First-principles data

Q: What does PBEsol give for Ta$_{3}$CN$_{2}$ [P$\bar{6}$m2]?
A: The electronic density of states near the Fermi level (within about 0.4 eV) is 0.380 states/eV per atom.

Q: What does vdW-DF2 give for the (001) face of Ti$_{5}$Ni$_{6}$Al [Immm] (d$_{slab}$ = 12.0 Å)?
A: The electronic density of states near the Fermi level (within about 0.2 eV) is 1.256 states/eV per atom.

Task: estimate the PBEsol result for P substituting for B in Mg2Ir5B2Ge [P4/mbm] (1 in 8) (remark: doubtful).
Answer: substitution energy E$_{sub}$ 1.0 eV

Task: estimate the r2SCAN+D4 result for a neutral Ga-site vacancy (VGa) (next to 1 In and 3 Se) in InGa$_{2}$TeSe$_{2}$ [P3m1] (48-atom supercell, referenced to the pure elements) (remark: doubtful: it includes the strain energy of another functional's geometry).
Answer: E$_{form}$ 2.4 eV

Q: What does r²SCAN give for CrFe$_{8}$Ga$_{3}$ [P1] (two solute atoms far from each other) (remark: doubtful: it includes the strain energy of another functional's geometry)?
A: The E(pair) − E(isolated defects) is 0.177 eV.

Q: What does PBEsol give for a neutral Se-site vacancy (VSe) in calcium selenate [I4$_{1}$/a] (supercell of 24 atoms)?
A: The total spin magnetic moment of the cell is 2 Bohr magnetons and the highest spin moment of any atom is 0.343 Bohr magnetons.

Q: What does r²SCAN give for a slab cut parallel to the (101) plane of SrNi$_{4}$Sn$_{2}$ (roughly 8 angstroms thick)?
A: The electronic density of states near the Fermi level (within about 0.2 eV) is 0.710 states/eV per atom.

Q: What does HSEsol give for the (110) face of MnRhTe [F$\bar{4}$3m] (d$_{slab}$ = 6.4 Å) (remark: doubtful: it includes the strain energy of another functional's geometry)?
A: The surface energy σ is 1.1 J/m².

Q: What does DD-PBE0 give for P substituting for N (site 1 of 4) in Sc7AlN8 [Pmmm] (1 in 16)?
A: The theoretical widest gap in the density of states around E$_{F}$ is 0.539 eV and the theoretical E$_{LUMO}$ − E$_{HOMO}$ is 0.539 eV.

Task: estimate the r2SCAN+D3(BJ)-ATM result for the (101) face of TiAu$_{2}$ [I4/mmm] (d$_{slab}$ = 9.5 Å).
Answer: net magnetic moment μ 0.3 μB per atom

Task: estimate the MS1 result for Co on the Ag site (CoAg) in chalcopyrite silver gallium diselenide (1 of 8 replaced).
Answer: substitution energy E$_{sub}$ 0.6 eV

Task: estimate the HSE06 result for W on the Mo site (WMo) (next to 2 Mo and 6 Ta) in TaMo$_{2}$ [P$\bar{3}$m1] (1 of 24 replaced).
Answer: substitution energy E$_{sub}$ 0.2 eV

Task: estimate the r2SCAN+SOC result for La$_{6}$InGe$_{2}$ [P$\bar{6}$2m].
Answer: electronic density of states near the Fermi level (within about 0.4 eV) 1.002 states/eV per atom

Task: estimate the r²SCAN result for a neutral interstitial H atom (H$_\text{i}$) in Fe$_{2}$Co$_{5}$Ni$_{5}$ [C2/m] (supercell of 36 atoms).
Answer: electronic density of states near the Fermi level (within about 0.4 eV) 0.747 states/eV per atom, spin polarization around the Fermi energy -64.52 %, total spin magnetic moment of the cell 55.21 Bohr magnetons and highest spin moment of any atom 3.044 Bohr magnetons

Task: estimate the r²SCAN result for V$_{2}$RhPt [Cmmm].
Answer: cell parameter a 5.397 Å, length of lattice vector b 7.536 Å and c-axis lattice parameter 2.692 Å

Q: What does r²SCAN give for the (100) face of SrZnBiSb [I4/mmm] (d$_{slab}$ = 9.0 Å)?
A: The mean nearest-neighbour distance is 2.935 Å, the z$_{max}$ − z$_{min}$ of the slab's atomic positions is 7.832 Å and the minimum nearest-neighbour distance is 2.612 Å.